DFT results

Hf2GeSiO8 (I-4)
functional: LAK
remark: doubtful
mh* (harmonic average over directions): 1.508 m0

SnTaTiTe6 (P3m1), at 4 GPa
functional: MS2
D(E) averaged from about 0.2 eV below to about 0.2 eV above EF: 0.540 states/eV per atom

Co5Ni4Mn (P3m1), +1.5% uniaxial strain along [1-100]
functional: PBEsol
mean transverse strain ε_trans: -0.410 %

ordered Mg0.5Zn0.5 (P-6m2), +1.5% biaxial strain in the (0001) plane
functional: PET-MAD-S 1.6 (machine-learned potential)
volume: 18.4 Å³/atom

LuScO3 (R32)
functional: PBE
calculated band gap Eg: 4.29 eV

ZrHf3Ba4O10S2 (P4mm), -1% biaxial strain in the (001) plane
functional: PBE
electron effective mass: 0.70 m0

manganese metastannate (MnSnO3) (R3c)
functional: r2SCAN
remark: not the ground state; doubtful: it includes the strain energy of another functional's geometry
ΔHf: -1.93 eV atom⁻¹

B2NAs (P-3m1)
functional: GFN1-xTB (tight binding)
remark: doubtful: it relaxed to a cell whose proportions differ from the given one's by over 8%
D(E) averaged from about 0.2 eV below to about 0.2 eV above EF: 0.155 states/eV per atom

CuSb4AlTe8 (C2/m), -1% uniaxial strain along [010]
functional: rev-vdW-DF2
volume: 29.5 Å³/atom

IrCu6Al (R-3m), -2% biaxial strain in the (0001) plane
functional: r2SCAN
volume: 11.9 Å³/atom

yttrium oxytelluride (Y2O2Te) (I4/mmm)
functional: PBEsol
ε(0): 22.7

MoWZr2N4 (Cm)
functional: LAK
D(E) averaged from about 0.2 eV below to about 0.2 eV above EF: 0.277 states/eV per atom

cesium magnesium fluoride (CsMgF3) (Pm-3m), +1.5% uniaxial strain along [111]
functional: PBEsol
volume: 14.8 Å³/atom

CuRuNb2 (P4/mmm), -3% uniaxial strain along [001]
functional: r2SCAN
volume: 15.4 Å³/atom

Pb4S2SeTe (Cmmm)
functional: PBEsol
volume: 28.2 Å³/atom

MnFe2Ge (R-3m), -3% biaxial strain in the (0001) plane
functional: PBE
remark: doubtful
(0001) out-of-plane strain: 1.988 %